Calculated properties

With GGA-PBEsol, we obtain for a (10-10) film of Li3LaBi2 (thickness ≈ 12 Å, Cu substituted for the outermost Li) a mean distance to the nearest neighbour of 2.748 Å, a height between the outermost atoms of 10.96 Å and a distance from a replaced site to the nearest atom of the rest of the film of 2.501 Å.